Computed values

With HISS, we obtain for Si_2O≡Si dangling bond near the Si(001)/HfSiO4 interface (0.6 Å into the Si from interface 2, the lower (001) face of Si against HfSiO4, total charge 0, reaction: Si-Cl + H2O → Si-OH + HCl) (remark: one path at one site in one model; the molecule starts bonded to another atom; more than one step, with one saddle converged; not checked against measurements) a forward reaction barrier of 1.60 eV.
With HISS, we obtain for the As_2O≡Ga• defect near the interface of Al2O3 on cation-ended In0.5Ga0.5As(001) (0.5 Å into the In0.5Ga0.5As from interface 1, the upper cation-terminated (001) face of In0.5Ga0.5As against Al2O3, total charge 0, reaction: Ga-H + H2O → Ga-OH + H2) (remark: one path at one site in one model; not checked against measurements) a forward reaction barrier of 1.22 eV.